Task: estimate the r²SCAN result for TiN (titanium nitride) [Fm3̄m] (in tension along [221], other stresses relaxed) (remark: this method missed its lab check; in r2SCAN an instability sets in before the peak).
Answer: ideal tensile strength σ_ideal at the first Cauchy stress maximum 60.0 GPa and ratio of theoretical strength to Young's modulus (σth/E) 0.128

Q: What does PBEsol give for a perfect crystal of hcp Ru (pulled normal to (10-12) at 0 K with the lateral lattice held and no shear, in its smallest cell, which allows no slip) (remark: not checked against measurements)?
A: The ideal strength in tension, taken as the highest normal stress is 42.8 GPa.

Q: What does PBEsol give for AlN (aluminum nitride) [P6₃mc] (wurtzite structure, in tension along [10-10], other stresses relaxed) (remark: the same calculation in r2SCAN missed its lab check; the crystal gives way abruptly)?
A: The ideal tensile strength σ_ideal at the first Cauchy stress maximum is 36.5 GPa.

Task: estimate the PBEsol result for an ordered alloy with S on 1 of 8 As sites in GaAs [F-43m] (neutral Ga8As7S cell of symmetry F-43m, in tension along [111], other stresses relaxed) (remark: not checked against measurements; earlier instabilities weren't tested).
Answer: ideal tensile strength σ_ideal at the first Cauchy stress maximum 9.50 GPa, ε_eng at peak tensile stress 12.5 % and solute-induced relative change in the host's ideal strength in tension -26.1 %